Simulation summary

At the PBEsol at r²SCAN's lattice level, Al on Zr's site next to N on O's site in monoclinic ZrO2 (space group P21/c) (charge +3, at a 3-fold site of O, C1 symmetry) shows a shortest defect bond length d_N-O from a single-k-point calculation in the 72-site supercell of 1.305 angstrom and an Al–O separation averaged over 3 neighbours of the defect's aluminum atom (72-site supercell, single-k-point sampling) of 1.855 angstrom.